BaMoO3(SeO3) (P21/c), vanadium-for-Mo substitution; HSE06; E(+/3+) - E_VBM 1.24 eV; E_CBM - E(+/3+) 3.19 eV; E(-/+) - E_VBM 1.96 eV; E_CBM - E(-/+) 2.47 eV